Relaxed structures from a DFT study of interstitial H near the interface of pseudomorphic Al0.5Ga0.5N on GaN(0001)

They can include metastable forms and reference structures, such as a clean host or a free molecule. Learned potentials proposed many of the starting structures, and made any amorphous part.

A periodic cell (Al40Ga120HN160, net moment 1 μB), relaxed in r2SCAN:
321
Lattice="12.7344 0 0 0 11.0283 0 0 0 25.6158" pbc="T T T"
N 0 1.841 0.728
N 3.18 1.839 0.682
N 6.367 1.841 0.727
N 9.547 1.839 0.68
N 1.588 4.596 0.682
N 4.775 4.597 0.728
N 7.955 4.596 0.679
N 11.143 4.598 0.725
N 3.183 7.355 0.729
N 6.363 7.353 0.68
N 9.55 7.355 0.722
N 12.731 7.353 0.68
N 1.591 10.113 0.728
N 4.772 10.111 0.682
N 7.959 10.112 0.725
N 11.139 10.11 0.68
Ga 4.768 0.918 1.339
Ga 7.962 0.924 1.349
Ga 11.135 0.918 1.337
Ga 3.176 3.674 1.339
Ga 9.543 3.675 1.335
Ga 1.584 6.431 1.337
Ga 4.779 6.437 1.349
Ga 7.952 6.432 1.334
Ga 11.145 6.439 1.347
Ga 6.359 9.189 1.337
Ga 9.554 9.195 1.346
Ga 12.727 9.189 1.337
Ga 1.595 0.924 1.351
Ga 0.004 3.681 1.351
Ga 6.37 3.681 1.351
Ga 3.187 9.196 1.351
N 1.593 0.923 3.304
N 4.77 0.921 3.297
N 7.958 0.923 3.301
N 11.14 0.92 3.293
N 0.001 3.679 3.304
N 3.18 3.675 3.297
N 6.366 3.679 3.304
N 9.547 3.677 3.29
N 1.588 6.432 3.293
N 4.776 6.435 3.301
N 7.956 6.434 3.29
N 11.142 6.437 3.297
N 3.184 9.195 3.304
N 6.362 9.192 3.293
N 9.551 9.193 3.297
N 12.732 9.192 3.293
Ga 3.183 1.84 3.937
Ga 6.364 1.838 3.931
Ga 9.55 1.842 3.928
Ga 12.733 1.838 3.931
Ga 1.592 4.597 3.935
Ga 4.771 4.596 3.931
Ga 7.959 4.599 3.928
Ga 11.139 4.598 3.925
Ga 3.181 7.353 3.923
Ga 6.367 7.354 3.928
Ga 9.548 7.354 3.926
Ga 12.732 7.354 3.928
Ga 1.588 10.113 3.931
Ga 4.775 10.114 3.934
Ga 7.958 10.11 3.924
Ga 11.14 10.111 3.928
N 0.001 1.837 5.892
N 3.182 1.84 5.9
N 6.362 1.837 5.892
N 9.549 1.842 5.882
N 1.594 4.596 5.895
N 4.769 4.596 5.893
N 7.96 4.599 5.883
N 11.138 4.598 5.881
N 3.181 7.354 5.879
N 6.367 7.354 5.883
N 9.549 7.354 5.883
N 12.731 7.354 5.883
N 1.588 10.115 5.893
N 4.775 10.116 5.894
N 7.96 10.11 5.88
N 11.139 10.11 5.883
Ga 1.592 0.923 6.53
Ga 4.771 0.923 6.53
Ga 7.961 0.918 6.511
Ga 11.137 0.918 6.511
Ga 3.182 3.675 6.53
Ga 6.37 3.68 6.509
Ga 9.549 3.679 6.515
Ga 12.727 3.68 6.51
Ga 1.589 6.44 6.511
Ga 4.774 6.439 6.511
Ga 7.959 6.436 6.516
Ga 11.139 6.435 6.516
Ga 3.181 9.189 6.509
Ga 6.371 9.191 6.511
Ga 9.549 9.19 6.517
Ga 12.727 9.191 6.512
N 1.597 0.925 8.515
N 4.768 0.925 8.512
N 7.964 0.917 8.47
N 11.136 0.917 8.468
N 3.182 3.672 8.512
N 6.374 3.682 8.468
N 9.55 3.677 8.474
N 12.724 3.682 8.468
N 1.588 6.443 8.468
N 4.776 6.443 8.47
N 7.961 6.435 8.474
N 11.138 6.435 8.476
N 3.182 9.185 8.468
N 6.374 9.19 8.467
N 9.549 9.191 8.478
N 12.725 9.19 8.468
Ga 3.183 1.841 9.141
Ga 6.386 1.848 9.086
Ga 9.551 1.841 9.103
Ga 12.712 1.848 9.089
Ga 1.572 4.61 9.084
Ga 4.792 4.609 9.087
Ga 7.965 4.601 9.106
Ga 11.134 4.6 9.109
Ga 3.181 7.349 9.106
Ga 6.373 7.354 9.103
Ga 9.548 7.354 9.111
Ga 12.728 7.355 9.104
Ga 1.586 10.089 9.088
Ga 4.779 10.09 9.084
Ga 7.96 10.11 9.108
Ga 11.139 10.111 9.107
N 6.4 1.852 11.046
N 12.694 1.852 11.048
N 1.559 4.625 11.04
N 4.802 4.623 11.046
N 1.578 10.071 11.048
N 4.784 10.071 11.04
N 9.551 1.846 11.063
N 7.964 4.599 11.066
N 11.133 4.596 11.072
N 3.178 7.348 11.072
N 6.379 7.353 11.063
N 9.546 7.353 11.074
N 12.723 7.354 11.064
N 7.956 10.112 11.073
N 11.14 10.115 11.068
N 3.185 1.842 11.264
Ga 1.475 0.855 11.62
Ga 4.89 0.851 11.622
Ga 3.179 3.815 11.622
Ga 7.98 0.92 11.701
Ga 11.119 0.918 11.713
Ga 6.378 3.685 11.696
Ga 9.547 3.678 11.712
Ga 12.722 3.685 11.698
Ga 7.961 6.431 11.712
Ga 11.135 6.433 11.701
Ga 1.575 6.454 11.711
Ga 4.787 6.457 11.7
Ga 3.182 9.184 11.697
Ga 6.382 9.175 11.712
Ga 9.55 9.19 11.701
Ga 12.712 9.175 11.713
Al 3.189 1.844 13.379
N 1.593 0.922 13.6
N 4.771 0.888 13.617
N 3.152 3.692 13.617
N 7.988 0.941 13.657
N 11.111 0.904 13.683
N 0.034 3.694 13.654
N 6.394 3.695 13.653
N 9.518 3.66 13.682
N 1.558 6.416 13.681
N 7.926 6.416 13.682
N 4.806 6.453 13.657
N 11.173 6.452 13.658
N 3.213 9.215 13.653
N 6.332 9.174 13.681
N 9.581 9.211 13.658
N 12.703 9.174 13.683
Ga 0.003 1.843 14.274
Ga 6.365 1.844 14.271
Al 9.549 1.841 14.264
Al 1.591 4.594 14.258
Ga 4.777 4.596 14.27
Al 7.958 4.597 14.262
Ga 11.142 4.598 14.275
Ga 3.183 7.355 14.273
Al 6.367 7.354 14.263
Ga 9.55 7.354 14.275
Al 12.731 7.353 14.264
Ga 1.595 10.113 14.274
Al 4.771 10.114 14.258
Ga 7.96 10.112 14.274
Al 11.14 10.111 14.263
H 3.167 1.832 15.396
N 9.515 1.821 16.159
N 0.031 1.852 16.235
N 6.391 1.854 16.231
N 1.563 4.575 16.155
N 4.798 4.614 16.231
N 7.92 4.575 16.159
N 11.174 4.611 16.235
N 6.332 7.335 16.159
N 12.698 7.333 16.159
N 3.211 7.376 16.234
N 9.578 7.369 16.235
N 1.616 10.133 16.235
N 4.74 10.099 16.155
N 7.986 10.128 16.235
N 11.106 10.091 16.16
N 3.147 1.82 16.405
Al 7.965 0.923 16.8
Ga 11.125 0.914 16.806
Al 0.004 3.679 16.804
Al 6.368 3.68 16.803
Ga 9.54 3.674 16.805
Ga 1.579 6.436 16.805
Al 4.779 6.444 16.8
Ga 7.949 6.428 16.805
Al 11.143 6.435 16.801
Al 3.185 9.198 16.804
Ga 6.36 9.184 16.805
Al 9.552 9.192 16.801
Ga 12.718 9.182 16.806
Al 1.542 0.893 16.862
Ga 4.816 0.887 16.86
Ga 3.174 3.732 16.86
N 1.613 0.934 18.733
N 7.99 0.942 18.693
N 0.035 3.697 18.697
N 6.397 3.697 18.696
N 4.808 6.455 18.693
N 11.175 6.454 18.693
N 3.216 9.214 18.697
N 9.582 9.212 18.693
N 4.749 0.897 18.798
N 11.106 0.902 18.765
N 3.149 3.669 18.798
N 9.516 3.659 18.764
N 1.557 6.416 18.764
N 7.924 6.415 18.763
N 6.331 9.173 18.764
N 12.699 9.171 18.765
Al 9.542 1.837 19.336
Al 7.952 4.594 19.335
Ga 11.147 4.601 19.337
Al 12.725 7.35 19.336
Ga 3.189 7.357 19.338
Al 6.361 7.351 19.336
Ga 9.555 7.358 19.335
Ga 7.964 10.115 19.337
Al 11.134 10.107 19.336
Al 3.175 1.836 19.355
Ga 6.38 1.847 19.353
Ga 12.729 1.847 19.355
Al 1.579 4.599 19.352
Ga 4.787 4.607 19.354
Ga 1.594 10.104 19.355
Al 4.77 10.1 19.352
N 3.145 1.819 21.239
N 9.512 1.819 21.226
N 1.55 4.578 21.237
N 7.92 4.575 21.225
N 6.329 7.333 21.225
N 12.696 7.333 21.226
N 4.737 10.086 21.237
N 11.104 10.09 21.226
N 0.025 1.859 21.307
N 6.398 1.859 21.306
N 4.807 4.616 21.306
N 11.171 4.614 21.296
N 3.212 7.371 21.297
N 9.579 7.372 21.294
N 1.62 10.125 21.308
N 7.987 10.129 21.295
Al 1.592 0.922 21.875
Ga 4.765 0.914 21.874
Al 7.963 0.923 21.872
Ga 11.128 0.914 21.872
Al -0.001 3.682 21.876
Ga 3.171 3.675 21.874
Al 6.372 3.682 21.876
Ga 9.539 3.672 21.867
Ga 1.579 6.432 21.873
Al 4.778 6.439 21.873
Ga 7.948 6.429 21.866
Al 11.144 6.437 21.868
Al 3.185 9.191 21.877
Ga 6.358 9.185 21.871
Al 9.552 9.194 21.867
Ga 12.72 9.184 21.872
N 1.625 0.941 23.765
N 4.739 0.9 23.828
N 7.993 0.941 23.762
N 11.105 0.9 23.825
N 0.033 3.699 23.765
N 3.147 3.659 23.828
N 6.401 3.699 23.765
N 9.514 3.658 23.823
N 1.555 6.416 23.826
N 7.922 6.415 23.822
N 4.809 6.457 23.763
N 11.176 6.456 23.759
N 3.217 9.212 23.766
N 6.331 9.172 23.825
N 9.584 9.213 23.759
N 12.697 9.171 23.826
Ga 0.002 1.843 24.395
Al 3.178 1.838 24.403
Ga 6.371 1.843 24.395
Al 9.545 1.838 24.401
Al 1.586 4.595 24.403
Ga 4.779 4.6 24.396
Al 7.954 4.595 24.401
Ga 11.145 4.6 24.394
Ga 3.186 7.357 24.398
Al 6.363 7.352 24.401
Ga 9.554 7.357 24.39
Al 12.728 7.352 24.402
Ga 1.594 10.114 24.396
Al 4.771 10.109 24.403
Ga 7.963 10.114 24.393
Al 11.136 10.109 24.401

A periodic cell (Al40Ga120HN160, charge +1), relaxed in r2SCAN:
321
Lattice="12.7344 0 0 0 11.0283 0 0 0 25.6158" pbc="T T T"
N 0.003 1.84 0.732
N 3.183 1.838 0.685
N 6.37 1.84 0.73
N 9.55 1.838 0.685
N 1.591 4.595 0.686
N 4.778 4.597 0.73
N 7.958 4.595 0.684
N 11.145 4.597 0.731
N -0.001 7.352 0.686
N 3.186 7.354 0.731
N 6.366 7.352 0.683
N 9.553 7.355 0.73
N 1.594 10.111 0.731
N 4.775 10.109 0.685
N 7.962 10.111 0.729
N 11.142 10.11 0.685
Ga 4.771 0.917 1.342
Ga 11.138 0.917 1.343
Ga 3.179 3.674 1.342
Ga 9.546 3.674 1.342
Ga 1.587 6.431 1.343
Ga 7.954 6.431 1.341
Ga 6.363 9.188 1.341
Ga 12.73 9.188 1.343
Ga 1.598 0.923 1.355
Ga 7.965 0.923 1.354
Ga 0.006 3.68 1.355
Ga 6.373 3.68 1.354
Ga 4.782 6.437 1.354
Ga 11.148 6.437 1.354
Ga 3.19 9.194 1.354
Ga 9.556 9.194 1.354
N 1.593 0.92 3.308
N 4.773 0.918 3.299
N 7.96 0.92 3.307
N 11.14 0.918 3.3
N 0.001 3.677 3.308
N 3.181 3.675 3.3
N 6.368 3.677 3.306
N 9.548 3.675 3.3
N 1.589 6.432 3.3
N 4.777 6.434 3.307
N 7.956 6.432 3.299
N 11.143 6.434 3.307
N 3.185 9.191 3.307
N 6.365 9.189 3.299
N 9.552 9.191 3.307
N 12.732 9.189 3.3
Ga 3.184 1.838 3.937
Ga 6.365 1.838 3.933
Ga 9.551 1.838 3.937
Ga 12.733 1.837 3.934
Ga 1.592 4.595 3.937
Ga 4.774 4.595 3.933
Ga 7.959 4.596 3.936
Ga 11.141 4.595 3.934
Ga 0 7.352 3.936
Ga 3.182 7.351 3.933
Ga 6.367 7.353 3.937
Ga 9.549 7.352 3.933
Ga 1.591 10.109 3.934
Ga 4.776 10.11 3.936
Ga 7.957 10.108 3.933
Ga 11.142 10.11 3.937
N 3.182 1.837 5.895
N 6.364 1.837 5.892
N 9.549 1.837 5.895
N 12.732 1.837 5.894
N 1.59 4.594 5.895
N 4.773 4.594 5.892
N 7.956 4.595 5.893
N 11.14 4.594 5.893
N 3.181 7.351 5.892
N 6.365 7.351 5.894
N 9.548 7.351 5.891
N 12.733 7.351 5.894
N 1.59 10.108 5.893
N 4.774 10.108 5.894
N 7.956 10.108 5.891
N 11.14 10.108 5.895
Ga 1.589 0.918 6.523
Ga 4.774 0.918 6.522
Ga 7.955 0.917 6.521
Ga 11.14 0.918 6.523
Ga 3.182 3.676 6.522
Ga 6.364 3.675 6.522
Ga 9.548 3.676 6.521
Ga 12.732 3.675 6.523
Ga 1.59 6.433 6.522
Ga 4.773 6.432 6.523
Ga 7.956 6.432 6.522
Ga 11.139 6.433 6.521
Ga 3.182 9.188 6.522
Ga 6.365 9.189 6.523
Ga 9.547 9.188 6.521
Ga 12.733 9.189 6.521
N 1.588 0.917 8.486
N 4.772 0.917 8.481
N 7.953 0.917 8.482
N 11.138 0.917 8.484
N 3.18 3.675 8.481
N 6.362 3.674 8.484
N 9.546 3.676 8.48
N 12.73 3.674 8.486
N 1.589 6.432 8.481
N 4.771 6.431 8.484
N 7.955 6.431 8.481
N 11.138 6.432 8.483
N 3.181 9.188 8.483
N 6.363 9.188 8.481
N 9.545 9.187 8.482
N 12.731 9.187 8.48
Ga 3.183 1.838 9.106
Ga 6.361 1.836 9.111
Ga 9.543 1.839 9.103
Ga 12.729 1.836 9.109
Ga 1.591 4.595 9.106
Ga 4.771 4.593 9.112
Ga 7.954 4.595 9.108
Ga 11.135 4.595 9.107
Ga 3.18 7.349 9.111
Ga 9.544 7.349 9.11
Ga 12.732 7.35 9.107
Ga 6.364 7.351 9.109
Ga 1.588 10.104 9.107
Ga 4.773 10.107 9.109
Ga 7.953 10.106 9.111
Ga 11.139 10.104 9.103
N 3.184 1.838 11.069
N 6.359 1.835 11.074
N 9.541 1.84 11.065
N 12.725 1.833 11.082
N 1.591 4.596 11.069
N 4.767 4.591 11.076
N 7.954 4.594 11.069
N 11.132 4.594 11.071
N 3.178 7.348 11.075
N 9.542 7.347 11.074
N 12.732 7.35 11.069
N 6.364 7.351 11.069
N 1.587 10.101 11.072
N 4.774 10.108 11.069
N 7.951 10.106 11.075
N 11.139 10.101 11.065
Ga 1.598 0.91 11.678
Ga 4.771 0.914 11.704
Ga 7.95 0.917 11.693
Ga 11.121 0.907 11.673
Ga 3.178 3.673 11.707
Ga 6.362 3.675 11.696
Ga 9.541 3.676 11.701
Ga 12.729 3.686 11.677
Ga 1.587 6.432 11.704
Ga 4.773 6.431 11.697
Ga 7.95 6.43 11.706
Ga 11.138 6.434 11.694
Ga 3.184 9.186 11.695
Ga 6.36 9.185 11.706
Ga 9.543 9.185 11.693
Ga 12.729 9.184 11.701
N 1.615 0.93 13.647
N 0.021 3.691 13.647
N 4.739 0.897 13.678
N 7.982 0.936 13.653
N 11.083 0.886 13.662
N 3.143 3.653 13.683
N 6.392 3.693 13.654
N 9.514 3.658 13.677
N 1.555 6.414 13.678
N 4.803 6.448 13.655
N 7.923 6.413 13.677
N 11.17 6.45 13.654
N 3.212 9.206 13.655
N 6.333 9.17 13.678
N 9.576 9.204 13.653
N 12.7 9.17 13.677
Ga 12.694 1.815 14.116
Al 3.186 1.831 14.249
Al 9.534 1.842 14.239
Al 1.587 4.601 14.248
Al 11.137 10.095 14.24
Ga 6.361 1.839 14.264
Ga 4.771 4.594 14.268
Al 7.951 4.596 14.254
Ga 11.132 4.599 14.262
Ga 3.184 7.349 14.266
Ga 9.544 7.349 14.264
Al 12.73 7.349 14.254
Al 6.364 7.35 14.256
Ga 1.592 10.099 14.263
Al 4.775 10.105 14.256
Ga 7.954 10.107 14.265
H 1.002 2.417 15.829
N 9.53 1.83 16.145
N 11.124 10.098 16.145
N 3.143 1.81 16.158
N 0.16 1.93 16.188
N 6.399 1.859 16.226
N 1.546 4.571 16.157
N 4.8 4.608 16.23
N 7.921 4.578 16.153
N 11.15 4.632 16.23
N 6.333 7.333 16.154
N 12.698 7.331 16.154
N 3.216 7.359 16.228
N 9.575 7.378 16.226
N 1.629 10.098 16.23
N 4.744 10.089 16.155
N 7.992 10.133 16.227
Ga 4.782 0.91 16.803
Al 7.952 0.922 16.795
Ga 11.036 0.859 16.823
Ga 3.183 3.675 16.815
Al 6.369 3.681 16.798
Ga 9.528 3.689 16.809
Ga 1.589 6.438 16.804
Al 4.783 6.431 16.798
Ga 7.946 6.432 16.803
Al 11.134 6.456 16.8
Ga 0.001 9.171 16.81
Al 3.204 9.172 16.8
Ga 6.362 9.184 16.802
Al 9.545 9.189 16.795
Al 1.676 0.831 16.858
Al 12.698 3.792 16.858
N 1.636 0.928 18.714
N 8.004 0.945 18.684
N 11.131 0.913 18.737
N 0.029 3.709 18.714
N 6.403 3.698 18.69
N 4.813 6.453 18.691
N 11.177 6.458 18.691
N 3.224 9.208 18.692
N 9.594 9.22 18.685
N 4.748 0.902 18.759
N 3.15 3.657 18.766
N 9.519 3.663 18.761
N 1.561 6.415 18.76
N 7.93 6.419 18.759
N 6.341 9.175 18.759
N 12.707 9.171 18.762
Al 3.193 1.838 19.349
Ga 6.38 1.846 19.338
Al 9.545 1.847 19.339
Ga 0.023 1.851 19.347
Al 1.596 4.601 19.35
Ga 4.787 4.602 19.341
Al 7.951 4.598 19.337
Al 12.731 7.347 19.34
Ga 3.198 7.354 19.341
Al 6.365 7.352 19.335
Ga 9.557 7.363 19.339
Al 4.777 10.107 19.337
Ga 7.969 10.117 19.336
Al 11.146 10.101 19.339
Ga 11.136 4.614 19.359
Ga 1.608 10.095 19.359
N 3.153 1.819 21.231
N 9.523 1.819 21.221
N 1.559 4.577 21.232
N 7.926 4.577 21.225
N 6.334 7.333 21.224
N 12.7 7.333 21.227
N 4.743 10.09 21.225
N 11.111 10.096 21.221
N 0.035 1.858 21.293
N 6.404 1.858 21.293
N 4.809 4.614 21.296
N 11.173 4.617 21.304
N 3.217 7.371 21.296
N 9.585 7.375 21.294
N 1.626 10.126 21.304
N 7.994 10.131 21.291
Al 1.602 0.923 21.876
Ga 4.772 0.914 21.874
Al 7.967 0.923 21.87
Ga 11.137 0.917 21.877
Al 0.007 3.683 21.876
Ga 3.179 3.673 21.877
Al 6.374 3.681 21.872
Ga 9.54 3.673 21.876
Ga 1.585 6.432 21.876
Al 4.784 6.437 21.872
Ga 7.952 6.431 21.871
Al 11.148 6.442 21.877
Al 3.195 9.192 21.876
Ga 6.362 9.186 21.87
Al 9.557 9.197 21.871
Ga 12.727 9.185 21.877
N 1.629 0.942 23.764
N 4.744 0.9 23.826
N 7.998 0.942 23.76
N 11.111 0.901 23.826
N 0.037 3.698 23.764
N 3.151 3.658 23.828
N 6.405 3.698 23.762
N 9.518 3.657 23.826
N 1.559 6.415 23.828
N 7.927 6.415 23.824
N 4.813 6.455 23.762
N 11.18 6.457 23.765
N 3.222 9.212 23.765
N 6.336 9.172 23.824
N 9.59 9.214 23.761
N 12.701 9.172 23.827
Ga 0.008 1.843 24.401
Al 3.183 1.838 24.406
Ga 6.375 1.843 24.398
Al 9.549 1.838 24.407
Al 1.591 4.595 24.407
Ga 4.783 4.6 24.399
Al 7.957 4.595 24.405
Ga 11.149 4.6 24.399
Ga 3.192 7.356 24.4
Al 6.366 7.352 24.404
Ga 9.557 7.358 24.398
Al 12.733 7.352 24.408
Ga 1.6 10.113 24.399
Al 4.776 10.109 24.406
Ga 7.966 10.114 24.397
Al 11.141 10.109 24.407

A periodic cell (Al40Ga120HN160, charge +1), relaxed in r2SCAN:
321
Lattice="12.7344 0 0 0 11.0283 0 0 0 25.6158" pbc="T T T"
N 0 1.84 0.734
N 3.18 1.838 0.688
N 6.367 1.84 0.733
N 9.547 1.837 0.688
N 1.589 4.595 0.688
N 4.776 4.597 0.733
N 7.956 4.595 0.687
N 11.143 4.596 0.734
N 3.184 7.354 0.733
N 6.364 7.352 0.687
N 9.551 7.354 0.733
N 12.731 7.351 0.688
N 1.592 10.111 0.734
N 4.772 10.109 0.688
N 7.959 10.111 0.733
N 11.139 10.109 0.688
Ga 4.769 0.917 1.342
Ga 11.136 0.917 1.343
Ga 3.177 3.674 1.342
Ga 9.544 3.674 1.343
Ga 1.585 6.431 1.342
Ga 7.952 6.431 1.341
Ga 6.36 9.188 1.342
Ga 12.727 9.188 1.342
Ga 1.596 0.923 1.355
Ga 7.962 0.923 1.355
Ga 0.004 3.68 1.355
Ga 6.371 3.68 1.354
Ga 4.78 6.437 1.353
Ga 11.146 6.437 1.355
Ga 3.188 9.194 1.354
Ga 9.554 9.194 1.354
N 1.591 0.923 3.31
N 4.771 0.921 3.301
N 7.958 0.923 3.309
N 11.139 0.921 3.302
N 0 3.68 3.31
N 3.18 3.678 3.302
N 6.367 3.679 3.308
N 9.547 3.677 3.302
N 1.589 6.435 3.301
N 4.776 6.437 3.307
N 7.955 6.435 3.3
N 11.142 6.437 3.309
N 3.184 9.195 3.309
N 6.363 9.192 3.301
N 9.55 9.195 3.309
N 12.73 9.193 3.301
Ga 3.183 1.841 3.936
Ga 6.364 1.84 3.933
Ga 9.549 1.841 3.936
Ga 12.731 1.84 3.934
Ga 1.591 4.599 3.936
Ga 4.774 4.598 3.931
Ga 7.957 4.599 3.935
Ga 11.139 4.598 3.932
Ga -0.001 7.357 3.933
Ga 3.182 7.356 3.931
Ga 6.366 7.356 3.936
Ga 9.547 7.355 3.931
Ga 1.589 10.112 3.933
Ga 4.775 10.113 3.937
Ga 7.956 10.112 3.933
Ga 11.141 10.113 3.937
N 3.181 1.841 5.895
N 6.364 1.842 5.894
N 9.548 1.841 5.895
N 12.731 1.843 5.896
N 1.591 4.601 5.896
N 4.774 4.6 5.891
N 7.955 4.6 5.893
N 11.139 4.6 5.894
N 3.184 7.359 5.891
N 6.365 7.357 5.894
N 9.546 7.358 5.891
N 12.732 7.36 5.891
N 1.589 10.115 5.895
N 4.774 10.115 5.896
N 7.955 10.114 5.894
N 11.14 10.114 5.896
Ga 1.589 0.924 6.522
Ga 4.773 0.924 6.523
Ga 7.954 0.923 6.522
Ga 11.139 0.924 6.522
Ga 3.185 3.68 6.517
Ga 6.364 3.68 6.521
Ga 9.545 3.68 6.516
Ga 12.732 3.682 6.519
Ga 1.591 6.444 6.514
Ga 4.774 6.438 6.52
Ga 7.956 6.438 6.521
Ga 11.139 6.442 6.514
Ga 3.182 9.197 6.521
Ga 6.365 9.195 6.522
Ga 9.546 9.195 6.521
Ga 12.732 9.197 6.521
N 1.587 0.927 8.49
N 4.771 0.927 8.485
N 7.953 0.924 8.486
N 11.138 0.925 8.486
N 3.188 3.68 8.476
N 6.364 3.681 8.484
N 9.542 3.679 8.476
N 12.732 3.688 8.488
N 4.774 6.439 8.483
N 7.956 6.438 8.481
N 11.139 6.447 8.476
N 1.592 6.451 8.472
N 3.181 9.201 8.485
N 6.364 9.196 8.482
N 9.546 9.197 8.485
N 12.731 9.198 8.483
Ga 3.182 1.846 9.111
Ga 6.362 1.843 9.113
Ga 9.544 1.843 9.107
Ga 12.728 1.844 9.102
Ga 1.605 4.615 9.08
Ga 4.775 4.601 9.11
Ga 7.954 4.601 9.108
Ga 11.125 4.61 9.083
Ga 3.185 7.362 9.106
Ga 6.366 7.359 9.109
Ga 9.544 7.358 9.108
Ga 12.733 7.36 9.104
Ga 1.587 10.114 9.111
Ga 4.776 10.118 9.11
Ga 7.952 10.114 9.112
Ga 11.138 10.113 9.107
N 1.614 4.628 11.037
N 11.113 4.617 11.048
N 3.174 1.848 11.079
N 6.359 1.841 11.077
N 9.547 1.841 11.073
N 12.722 1.864 11.086
N 4.773 4.6 11.075
N 7.957 4.598 11.069
N -0.001 7.36 11.069
N 3.188 7.366 11.07
N 6.369 7.358 11.07
N 9.543 7.355 11.073
N 1.582 10.118 11.081
N 4.777 10.121 11.07
N 7.951 10.113 11.075
N 11.139 10.115 11.072
Ga 12.729 3.743 11.567
Ga 1.581 0.929 11.685
Ga 4.768 0.925 11.712
Ga 7.95 0.92 11.7
Ga 11.132 0.922 11.689
Ga 3.182 3.688 11.703
Ga 6.365 3.68 11.698
Ga 9.541 3.676 11.7
Ga 4.778 6.441 11.697
Ga 7.953 6.433 11.707
Ga 11.137 6.447 11.693
Ga 1.599 6.457 11.698
Ga 3.188 9.203 11.69
Ga 6.361 9.193 11.71
Ga 9.54 9.191 11.692
Ga 12.726 9.194 11.706
H 0.567 2.96 13.582
N 0.099 3.869 13.552
N 3.228 9.221 13.649
N 11.062 0.845 13.676
N 1.601 0.936 13.666
N 4.728 0.909 13.684
N 7.979 0.928 13.658
N 9.528 3.641 13.676
N 3.146 3.67 13.68
N 6.401 3.688 13.655
N 7.926 6.401 13.678
N 11.184 6.43 13.654
N 1.586 6.473 13.672
N 4.812 6.451 13.654
N 6.329 9.17 13.681
N 9.556 9.175 13.65
N 12.694 9.172 13.683
Ga 6.359 1.837 14.277
Al 9.523 1.827 14.273
Al 3.182 1.85 14.278
Ga 4.791 4.598 14.275
Al 7.956 4.587 14.262
Ga 11.115 4.589 14.285
Al 1.67 4.703 14.278
Al 6.371 7.35 14.263
Ga 9.544 7.327 14.275
Al 0.002 7.352 14.264
Ga 3.214 7.376 14.278
Al 11.097 10.038 14.265
Ga 1.612 10.06 14.28
Al 4.781 10.119 14.267
Ga 7.947 10.1 14.278
Ga 12.669 1.427 14.445
N 3.144 1.817 16.166
N 9.513 1.809 16.164
N 6.393 1.851 16.234
N 1.562 4.579 16.152
N 4.806 4.609 16.232
N 7.93 4.566 16.156
N 11.18 4.594 16.224
N 6.337 7.328 16.157
N 12.702 7.328 16.157
N 3.218 7.369 16.235
N 9.583 7.355 16.232
N 1.62 10.121 16.235
N 4.741 10.089 16.16
N 7.987 10.118 16.235
N 11.103 10.08 16.159
N 0.018 1.821 16.275
Al 1.622 0.903 16.842
Ga 4.769 0.91 16.815
Al 7.952 0.912 16.809
Al 0.011 3.679 16.802
Ga 3.182 3.671 16.816
Al 6.372 3.673 16.806
Ga 9.538 3.663 16.816
Ga 1.587 6.436 16.819
Al 4.784 6.432 16.806
Ga 7.949 6.42 16.81
Al 11.15 6.428 16.804
Al 3.195 9.188 16.812
Ga 6.357 9.178 16.812
Al 9.546 9.176 16.81
Ga 12.723 9.176 16.818
Ga 11.087 0.886 16.861
N 1.628 0.931 18.714
N 7.992 0.933 18.698
N 0.038 3.685 18.688
N 6.402 3.692 18.695
N 4.81 6.449 18.696
N 11.179 6.443 18.692
N 3.217 9.207 18.7
N 9.585 9.202 18.698
N 4.742 0.897 18.768
N 11.104 0.89 18.79
N 3.151 3.653 18.767
N 9.52 3.651 18.766
N 1.56 6.41 18.767
N 7.927 6.408 18.764
N 6.333 9.167 18.766
N 12.7 9.166 18.769
Ga 6.373 1.839 19.346
Al 1.588 4.587 19.343
Ga 4.785 4.597 19.345
Al 7.953 4.588 19.342
Ga 11.152 4.592 19.345
Al 6.363 7.345 19.341
Ga 9.558 7.347 19.344
Al 12.728 7.342 19.344
Ga 3.194 7.352 19.346
Al 4.771 10.102 19.344
Ga 7.964 10.107 19.346
Ga 0.007 1.837 19.354
Al 3.183 1.833 19.351
Al 9.537 1.831 19.354
Ga 1.599 10.102 19.355
Al 11.134 10.092 19.355
N 3.148 1.815 21.235
N 9.512 1.814 21.237
N 1.554 4.57 21.229
N 7.923 4.57 21.229
N 6.331 7.328 21.229
N 12.698 7.327 21.23
N 4.739 10.085 21.231
N 11.106 10.082 21.237
N 0.029 1.853 21.304
N 6.397 1.853 21.301
N 4.806 4.61 21.3
N 11.174 4.608 21.299
N 3.214 7.367 21.301
N 9.582 7.365 21.299
N 1.621 10.122 21.306
N 7.99 10.123 21.301
Al 1.596 0.918 21.879
Ga 4.766 0.91 21.877
Al 7.961 0.917 21.878
Ga 11.131 0.909 21.879
Al 0.004 3.676 21.878
Ga 3.174 3.669 21.877
Al 6.371 3.676 21.875
Ga 9.54 3.669 21.877
Ga 1.582 6.424 21.875
Al 4.78 6.433 21.875
Ga 7.949 6.424 21.874
Al 11.146 6.431 21.876
Al 3.188 9.189 21.878
Ga 6.357 9.181 21.875
Al 9.553 9.187 21.878
Ga 12.724 9.179 21.88
N 1.626 0.938 23.768
N 4.74 0.898 23.831
N 7.993 0.938 23.768
N 11.107 0.897 23.831
N 0.035 3.695 23.768
N 3.148 3.655 23.83
N 6.402 3.695 23.766
N 9.516 3.655 23.83
N 1.556 6.411 23.829
N 7.923 6.412 23.829
N 4.81 6.452 23.766
N 11.178 6.452 23.767
N 3.219 9.209 23.768
N 6.332 9.169 23.829
N 9.585 9.208 23.768
N 12.699 9.168 23.832
Ga 0.004 1.839 24.401
Al 3.18 1.835 24.408
Ga 6.371 1.84 24.4
Al 9.546 1.835 24.408
Al 1.588 4.592 24.408
Ga 4.78 4.597 24.399
Al 7.955 4.592 24.407
Ga 11.147 4.597 24.401
Al 6.363 7.349 24.406
Al 12.73 7.348 24.408
Ga 3.188 7.353 24.399
Ga 9.555 7.353 24.4
Ga 1.596 10.111 24.401
Al 4.772 10.106 24.407
Ga 7.962 10.11 24.4
Al 11.138 10.105 24.408
